Calculated properties

Within PW91, Pt3NiSi4 in Pm (remark: doubtful: it includes the strain energy of another functional's geometry) is found to have a ΔH$_f$ of -0.6 eV/atom.

Within PBEsol, wolframite-type scandium tantalate in P2/c is found to have a ΔH$_f$ of -3.4 eV/atom.

A nanosheet of ordered TiSnTe$_{1.5}$S$_{0.5}$Se$_2$ was studied in PBE (remark: doubtful: the cells may differ in a second way, such as a distortion that only some of them made, so their differences needn't come from the stated change), where its ΔH$_f$ equals -0.6 eV/atom.

HfTiGe2Si2 in F222 was studied in PET-OMat-S (machine-learned potential), where its ΔH$_f$ equals -0.4 eV/atom.

Within PBE+D3(BJ), ordered Sn$_{0.5}$Ge$_{0.5}$Bi$_2$Se$_4$ in Cm is found to have a ΔH$_f$ of -0.4 eV/atom.

Within r2SCAN, Ge$_2$BiSb$_3$Te$_8$ in Pm (remark: doubtful: it includes the strain energy of another functional's geometry) is found to have a ΔH$_f$ of -0.1 eV/atom.

Within PBEsol, Ni$_4$Bi$_3$AsP$_4$ in P1 is found to have a ΔH$_f$ of -0.2 eV/atom.

Within PET-MAD-S 1.6 (machine-learned potential), Th$_3$ScAs$_4$ in Pm$\bar{3}$m is found to have a ΔH$_f$ of -1.5 eV/atom.

Li$_2$VAlO$_4$ in Pmmn was studied in PBEsol, where its ΔH$_f$ equals -2.4 eV/atom.

W$_2$MoS$_6$ in Cm was studied in PBEsol (remark: doubtful: it includes the strain energy of another functional's geometry), where its ΔH$_f$ equals -1.0 eV/atom.

ScTaPb$_4$ in F222 was studied in PET-OMAD-S (machine-learned potential), where its ΔH$_f$ equals 0.1 eV/atom.

Within r2SCAN, a sheet of BiAsSeTe2 in R3m (1 layer) (remark: doubtful: it includes the strain energy of another functional's geometry) is found to have a ΔH$_f$ of -0.1 eV/atom.

Ta$_3$Nb$_4$VC$_8$ in Cm was studied in MACE-MPA-0 (machine-learned potential), where its ΔH$_f$ equals -0.2 eV/atom.

BaAg$_2$S$_2$ in P$\bar{3}$m1 was studied in r2SCAN+D4 (remark: doubtful: it includes the strain energy of another functional's geometry), where its ΔH$_f$ equals -1.1 eV/atom.

Within PBE+D4, potassium thioantimonate in I$\bar{4}$3m is found to have a ΔH$_f$ of -0.9 eV/atom.

YPtZn in I4mm was studied in PBEsol, where its ΔH$_f$ equals -0.8 eV/atom.